Computed values

At the WC level, TiSiP (space group P4/nmm) shows a density of states N(E) averaged over approximately E$_{F}$ ± 0.2 eV of 0.358 states/eV per atom.

At the PET-OMat-S (machine-learned potential) level, Ba$_{2}$Mn$_{3}$Sb$_{2}$O$_{2}$ (space group I4/mmm) (remark: doubtful: it relaxed to a cell whose proportions differ from the given one's by over 8%) shows a cell volume per atom of 24 Å³/atom.

According to rev-vdW-DF2, NbPt2Ni (space group I4/mmm) has a density of states N(E) averaged over approximately E$_{F}$ ± 0.2 eV of 0.504 states/eV per atom and a mean magnitude of the group velocity on the Fermi surface of 4.327 10⁵ m/s.

According to DFT-PBEsol, ordered In$_{0.5}$Ga$_{0.5}$P$_{0.5}$Sb$_{0.5}$ (space group P3m1) has a cell volume per atom of 27 Å³/atom.

At the EAM (force field) level, WPt5 (space group P-62m) shows a lowest zone-center optical phonon frequency (negative if imaginary) of 51.78 cm⁻¹.

At the DFT-HSE06 level, intermetallic Sr$_{4}$Hg$_{3}$Ga (space group Pmm2) shows a cell volume per atom of 34 Å³/atom.

At the PET-OMat-S (machine-learned potential) level, ZnY$_{2}$GeN$_{4}$ (space group I-42m) (remark: without LO-TO splitting) shows a highest phonon wavenumber at q = 0 (without LO–TO splitting) of 642 cm⁻¹.

At the GW (G0W0 from r2SCAN) level, GaAl4N5 (space group I-4) (+3% uniaxial strain along [110], other dimensions held) shows a calculated E$_{gap}$ of 4.6 eV.